When a freestanding 1.05 nm thick membrane with (100) surface orientation, made of IrAl (space group Pm-3m) (atomic layers: 7, termination: Al on both faces) is calculated with r²SCAN (remark: magnetic here, unlike the bulk, perhaps spuriously), the relaxed d_1,2 (top layer = 1) is 1.474 Å, the relaxed d_2,3 (top layer = 1) is 1.555 Å and the relaxed d_3,4 (top layer = 1) is 1.514 Å. We ran r²SCAN on a free-standing 0.79 nm thick (101) film of Al3Ti (space group I4/mmm) (D022 structure, 9 atomic layers, both faces Al-terminated and cut 0.87 Å above the next Al layer) and found that its relaxed d_1,2 (top layer = 1) is 0.710 Å, its relaxed d_2,3 (top layer = 1) is 0.861 Å and its relaxed d_3,4 (top layer = 1) is 0.938 Å. When a freestanding 0.43 nm thick membrane with (0001) surface orientation, made of WC (space group P-6m2) (atomic layers: 3, termination: W on both faces) is calculated with r²SCAN, the relaxed d_1,2 (top layer = 1) is 1.369 Å and the relaxed d_2,3 (top layer = 1) is 1.369 Å. When a free-standing 3.08 nm thick (100) film of Ir (space group Fm-3m) (16 atomic layers) is calculated with r²SCAN, the relaxed d_1,2 (top layer = 1) is 1.818 Å, the relaxed d_2,3 (top layer = 1) is 1.946 Å and the relaxed d_3,4 (top layer = 1) is 1.929 Å. We ran r²SCAN on a free-standing 0.43 nm thick (001) film of TiSi2 (space group Fddd) (with a the shortest axis and c the longest, 2 atomic layers) and found that its relaxed d_1,2 (top layer = 1) is 2.065 Å. We ran r²SCAN on a freestanding 3.06 nm thick membrane with (111) surface orientation, made of TiN (space group Fm-3m) (atomic layers: 25, termination: Ti on both faces) (remark: magnetic here, unlike the bulk, perhaps spuriously) and found that its relaxed d_1,2 (top layer = 1) is 1.125 Å, its relaxed d_2,3 (top layer = 1) is 1.221 Å and its relaxed d_3,4 (top layer = 1) is 1.249 Å. When a freestanding 0.91 nm thick membrane with (110) surface orientation, made of WSi2 (space group I4/mmm) (4-atomic-layer-thick film) is calculated with r²SCAN, the relaxed d_1,2 (top layer = 1) is 2.259 Å, the relaxed d_2,3 (top layer = 1) is 2.281 Å and the relaxed d_3,4 (top layer = 1) is 2.259 Å. We ran r²SCAN on a freestanding 2.97 nm thick membrane with (111) surface orientation, made of Nb (space group Im-3m) (31-atomic-layer-thick film) and found that its relaxed d_1,2 (top layer = 1) is 0.685 Å, its relaxed d_2,3 (top layer = 1) is 0.810 Å and its relaxed d_3,4 (top layer = 1) is 1.099 Å. When a freestanding 2.99 nm thick membrane with (0001) surface orientation, made of Ru (space group P6_3/mmc) (thickness: 14 atomic layers, adsorbate: N (ordered, top side only), coverage: 7.9 atoms/nm²) is calculated with r²SCAN, the relaxed d_1,2 (top layer = 1) is 2.130 Å, the relaxed d_2,3 (top layer = 1) is 2.160 Å and the relaxed d_3,4 (top layer = 1) is 2.128 Å. We ran r²SCAN on a freestanding 1.84 nm thick membrane with (110) surface orientation, made of CuAl2 (space group I4/mcm) (17-layer slab, Al-terminated on both sides, outermost Al–Al interlayer spacing 1.35 Å before relaxation, ordered F adlayer on the top surface at 4.9 atoms/nm²) and found that its relaxed d_1,2 (top layer = 1) is 1.444 Å, its relaxed d_2,3 (top layer = 1) is 0.650 Å and its relaxed d_3,4 (top layer = 1) is 0.814 Å. We ran GGA-PBEsol on a free-standing 4.99 nm thick (110) film of CoAl (space group Pm-3m) (25 atomic layers) and found that its relaxed d_1,2 (top layer = 1) is 2.012 Å, its relaxed d_2,3 (top layer = 1) is 1.991 Å and its relaxed d_3,4 (top layer = 1) is 1.996 Å. We ran r²SCAN on a free-standing 3.08 nm thick (111) film of Rh (space group Fm-3m) (14 atomic layers) (remark: magnetic here, unlike the bulk, perhaps spuriously) and found that its relaxed d_1,2 (top layer = 1) is 2.156 Å, its relaxed d_2,3 (top layer = 1) is 2.180 Å and its relaxed d_3,4 (top layer = 1) is 2.205 Å. We ran r²SCAN on a freestanding 0.71 nm thick membrane with (100) surface orientation, made of CoSi2 (space group Fm-3m) (5-atomic-layer slab, Si termination on both surfaces, ordered O overlayer adsorbed on the upper one at a coverage of 7.1 atoms/nm²) and found that its relaxed d_1,2 (top layer = 1) is 1.256 Å, its relaxed d_2,3 (top layer = 1) is 1.393 Å and its relaxed d_3,4 (top layer = 1) is 1.297 Å. When a free-standing 1.81 nm thick (111) film of RuAl (space group Pm-3m) (21 atomic layers, both faces Al-terminated) is calculated with r²SCAN, the relaxed d_1,2 (top layer = 1) is 0.651 Å, the relaxed d_2,3 (top layer = 1) is 0.929 Å and the relaxed d_3,4 (top layer = 1) is 0.866 Å. When a freestanding 1.75 nm thick membrane with (110) surface orientation, made of Au (space group Fm-3m) (12-atomic-layer-thick film) is calculated with r²SCAN, the relaxed d_1,2 (top layer = 1) is 1.262 Å, the relaxed d_2,3 (top layer = 1) is 1.587 Å and the relaxed d_3,4 (top layer = 1) is 1.407 Å. We ran r²SCAN on a freestanding 0.73 nm thick membrane with (111) surface orientation, made of Mo (space group Im-3m) (thickness: 8 atomic layers, adsorbate: Cl (ordered, top side only), coverage: 5.8 atoms/nm²) and found that its relaxed d_1,2 (top layer = 1) is 0.794 Å, its relaxed d_2,3 (top layer = 1) is 0.892 Å and its relaxed d_3,4 (top layer = 1) is 0.834 Å.